Calculated properties

Calculations on tetragonal magnesium zinc oxide Mg₃ZnO₄ (I4/mmm) with r2SCAN meta-GGA yield a volume of 9.4 Å³ per atom. Calculations on La2ZnO2Te2 (P-4m2) with HSEsol yield a net magnetic moment of 0.00 μB per atom. With r2SCAN meta-GGA, we obtain for cubic strontium hafnium fluoride SrHfF₆ (Fm3̄m) a shear modulus of 19 GPa and a Young's modulus of 51 GPa. Calculations on monoclinic thallium lanthanum oxide Tl₃LaO₃ (C2/m) with r2SCAN+rVV10 yield a density of 8.62 g/cm³ and a cohesive energy of 4.54 eV/atom.